DFT results

With r²SCAN, we obtain for Mg4AgZn (111) in I422 a vacuum work function of 3.82 eV.

Calculations on FePt4 (231) in I4/m with r²SCAN yield a vacuum work function of 5.15 eV.

With r²SCAN, we obtain for LaPtAu2 (11-1) in C2/c a vacuum work function of 2.64 eV.

Calculations on Ni2PdSe2 (100) in I4/mmm with r²SCAN yield a vacuum work function of 5.28 eV.

With GGA-PBEsol, we obtain for AuSi (310) in Cmcm a vacuum work function of 4.66 eV.

With r2SCAN+rVV10, we obtain for Sb5Se5S2 (101) in C2/m a vacuum work function of 4.63 eV.

With r²SCAN, we obtain for η-manganese(II) nitride (110) a vacuum work function of 3.54 eV.

Calculations on Sc3Zr2N4 (10-1) in C2/m with r²SCAN yield a vacuum work function of 2.41 eV.

Calculations on SrLaBi (001) in I4/mmm with r2SCAN+rVV10 yield a vacuum work function of 2.10 eV.

With r²SCAN, we obtain for Fe8Ni (301) in I4/mmm a vacuum work function of 4.85 eV.

Calculations on Rh2Pt7 (11-3) in C2/m with r2SCAN+rVV10 yield a vacuum work function of 5.62 eV.

With r²SCAN, we obtain for the (101) surface of TiNbB in Cmcm a vacuum work function of 4.33 eV.